Within r2SCAN, alpha-NaVO3 [C2/c] is found to have a nearest-neighbour bond length d(V–O) of 1.63 angstrom and a nearest-neighbour bond length d(Na–O) of 2.31 angstrom.
Within r2SCAN, cubic AuPt4Pu [F-43m] is found to have a dNN(Pt–Pt) of 2.66 angstrom, a nearest-neighbour bond length d(Pt–Au) of 3.13 angstrom and a nearest-neighbour bond length d(Pu–Pt) of 3.13 angstrom.